DFT results

Compound; Symmetry; Case; Functional; Result
trigonal Co-Al compound CoAl₁₁; #164; -; PBEsol; "lattice constant a 2.821 Å; lattice constant c 26.98 Å"
triclinic La₆PtSe₃S₂; #2; -; r2SCAN; density of states within about 0.4 eV of the Fermi level 0.589 states/eV per atom
orthorhombic Re-Au compound ReAu₅; #38; -; r2SCAN; "lattice constant a 4.845 Å; lattice constant b 8.570 Å; lattice constant c 4.949 Å; density 18.93 g/cm³; mean distance to the nearest neighbour 2.806 Å; mean distance from Re to its 12 nearest neighbours 2.878 Å"
rhombohedral Mg-Rh-Au-Ag compound Mg₄RhAu₂Ag; #166; Ca_Mg (next to 3 Ag, 4 Au, 6 Mg and 1 Rh), substitution level 1/16; rev-vdW-DF2; density of states within about 0.4 eV of the Fermi level 0.344 states/eV per atom